Computed values

r2SCAN predicts that rhombohedral AlFe8Hf2Nb (R3m) has a Hf-5d N(E_F) per eV per Hf atom of 0.40, a Nb-4d N(E_F) per eV per Nb atom of 0.65, a Fe-3d N(E_F) per eV per Fe atom of 0.48 and an Al-3p N(E_F) per eV per Al atom of 0.30.

r2SCAN predicts that monoclinic Al4Ba3Zn2 (C2/m) has a Ba-5d N(E_F) per eV per Ba atom of 0.60, a Zn-3d N(E_F) per eV per Zn atom of 0.007 and an Al-3p N(E_F) per eV per Al atom of 0.44.

r2SCAN predicts that tetragonal La2MgPt4Si3 (P-4m2) has a La-5d N(E_F) per eV per La atom of 0.59, a La-4f N(E_F) per eV per La atom of 0.070, a Pt-5d N(E_F) per eV per Pt atom of 0.26 and a Si-3p N(E_F) per eV per Si atom of 0.34.

r2SCAN gives V3Mo2Fe (P4/mmm) a V-3d N(E_F) per eV per V atom of 0.45, a Mo-4d N(E_F) per eV per Mo atom of 0.35 and a Fe-3d N(E_F) per eV per Fe atom of 0.29.

r2SCAN gives tetragonal Al16Ni3Y4 (P4/mmm) an Y-4d N(E_F) per eV per Y atom of 0.38, a Ni-3d N(E_F) per eV per Ni atom of 0.23 and an Al-3p N(E_F) per eV per Al atom of 0.14.

r2SCAN gives tetragonal Ba2CuGa4Ge3 (P-4m2) a Ba-5d N(E_F) per eV per Ba atom of 0.36, a Cu-3d N(E_F) per eV per Cu atom of 0.10, a Ga-4s N(E_F) per eV per Ga atom of 0.12, a Ga-4p N(E_F) per eV per Ga atom of 0.27, a Ge-4s N(E_F) per eV per Ge atom of 0.066 and a Ge-4p N(E_F) per eV per Ge atom of 0.22.

r2SCAN gives tetragonal As3InLa2Pd4 (P-4m2) a La-5d N(E_F) per eV per La atom of 0.39, a La-4f N(E_F) per eV per La atom of 0.082, a Pd-4d N(E_F) per eV per Pd atom of 0.26, an In-5s N(E_F) per eV per In atom of 0.077, an In-5p N(E_F) per eV per In atom of 0.28 and an As-4s N(E_F) per eV per As atom of 0.023.

r2SCAN gives CaRuGe2 (P21/m) a Ca-3d N(E_F) per eV per Ca atom of 0.30, a Ru-4d N(E_F) per eV per Ru atom of 0.69, a Ge-4s N(E_F) per eV per Ge atom of 0.039 and a Ge-4p N(E_F) per eV per Ge atom of 0.24.